Task: estimate the RPBE ΔSCF on r²SCAN+rVV10 geometries result for an I atom (bonded to Hf, and to Si of the surface) of intact adsorbed HfI4 on bare Pnma-NiSi(010) (shortest cell edge along b) (coverage 0.89 × 10¹⁴ cm⁻²) (remark: its lab check passed, but had no case like this; the thin slab distorts; the surface is metastable, as it has a lower form; partly dissociated, with a bond stretched by over 18%; at best metastable, as a reacted form is lower).
Answer: I 3d5/2 binding energy (referenced to the Fermi level, calibrated to one measured line) 619.52 eV

Task: estimate the PBEsol ΔSCF on r²SCAN+rVV10 geometries result for an I atom (bonded to Zr of the surface; accepting an H bond from O) of reacted HI (split into I (on Zr) and H (on O)) on pristine (-111) facet of m-ZrO2 (coverage 0.75 × 10¹⁴ cm⁻²) (remark: its lab check passed, but had no case like this; other products may be lower).
Answer: I 3d5/2 binding energy (referenced to the vacuum level of the adsorbate-free surface, calibrated to one measured line) 624.11 eV